DFT results

Q: What does SCAN give for BaCaZnNSb [P2₁/m] (remark: doubtful: it includes the strain energy of another functional's geometry)?
A: The ΔE_mix vs. P21/m Ca₂ZnNSb and P21/m Ba₂ZnNSb is -12.17 meV per atom.

Q: What does SCAN give for Ba₃CaZn₂N₂Sb₂ [Pm] (remark: doubtful: it includes the strain energy of another functional's geometry)?
A: The ΔE_mix vs. P21/m Ca₂ZnNSb and P21/m Ba₂ZnNSb is 17.68 meV per atom.